Computed values

r2SCAN gives AuPt₈Y₃ (R3m) a reflectance (450 nm) of 58 %, a reflectance (550 nm) of 58 %, a reflectance (633 nm) of 53 % and a reflectance (650 nm) of 52 %.
HSE06 predicts that Sr2YGaCr2O7 (Ima2) has a sizes of the largest moments within atomic spheres (Cr) of 2.79 μB.
r2SCAN+rVV10 predicts that RbTlS3 (P21) has an energy above hull of 63 meV/atom, a cohesive energy of 3.07 eV/atom, a density of 4.28 g/cm³ and a formation energy with spin-orbit coupling of -0.579 eV/atom.
r2SCAN+rVV10 predicts that C₃₂H₂₈Cl₂CuN₄ (P1̄) has a volume of 10 Å³ per atom.
r2SCAN+rVV10 predicts that Zn₂Au₂Ba₃As₄ (P3̄m1) has a formation energy of -0.9 eV per atom.
r2SCAN+rVV10 shifted to the HSE06 gap predicts that C₁₀H₁₄O₃Se (P1̄) has a refractive index at 589 nm (at 29° from a) of 1.63, a refractive index at 589 nm (at 22° from b) of 1.73 and a refractive index at 589 nm (at 43° from c) of 1.78.
r2SCAN+rVV10 gives Ce₃Ba₂Se₈ (C2/m) a volume of 35 Å³ per atom.
r2SCAN+rVV10 gives Ba3SeF3 (R-3) a hole mass (in the ab plane) of 3.7 m_e and a hole mass (along c) of 3.6 m_e.
r2SCAN gives Y4CoAl (F-43m) a site moments (Co) of -0.59 μB.
r2SCAN gives Ga₃AgY₂ (P3m1) an electrons per atom (filled shells, Y 4d) of 2.1, a band centre from the Fermi level (filled shells, Y 4d) of -2.42 eV, an electrons per atom (filled shells, Ag 4d) of 9.7, a band centre from the Fermi level (filled shells, Ag 4d) of -5.41 eV, an electrons per atom (filled shells, Ga 4s) of 1.1 and a band centre from the Fermi level (filled shells, Ga 4s) of -6.80 eV.
HSE06 gives C4H14MoN2S4 (P-1) a computed least direct gap of 2.90 eV and a computed band gap with spin-orbit coupling of 2.86 eV.
r2SCAN predicts that La5Y4Mg (P4/mmm) has a net magnetic moment of 0.0 μB per atom.
r2SCAN predicts that Mn₃Cr₂Ti (P4/mmm) has a nearest neighbours (Cr–Mn) of 2.62 Å and a nearest neighbours (Ti–Mn) of 2.69 Å.
r2SCAN+rVV10 predicts that ScTlGeI₆ (P312) has a mean Bader charge (Tl) of 0.62 e, a mean Bader charge (Sc) of 1.80 e, a mean Bader charge (Ge) of 0.78 e and a mean Bader charge (I) of -0.53 e.
r2SCAN gives Na2CdOTe (P4/mmm) a field gradient Vzz (Na) of -2.45 ×10²¹ V/m², a field gradient's asymmetry (Na) of 0.12, a quadrupole coupling size (Na) of 6.17 MHz, a highest NQR line (Na) of 3.09 MHz, a field gradient Vzz (Cd) of -17.1 ×10²¹ V/m² and a field gradient's asymmetry (Cd) of 0.00.
r2SCAN+U predicts that VZrRbF₇ (Cmcm) has a volume of 15 Å³ per atom.